{"formula": "Zr2AuAl2", "sg": "P4/mbm", "case": "(100) surface, 19.7 Å film", "xc": "PBEsol", "DOS within ~0.2 eV of EF [states/eV per atom]": 0.538}